Calculated properties

With DFT (r2SCAN), we obtain for an Ag dopant on a Cu site in AlCu2Ti3 (space group P4/mmm) (1 in 8) a ΔE_sub of 0.5 eV. With hybrid DFT (HSE06), we obtain for a Hf dopant on a La site in AgLaSrSe3 (space group C2/m) (1 in 6) (remark: doubtful: it includes the strain energy of another functional's geometry) a ΔE_sub of 2.9 eV.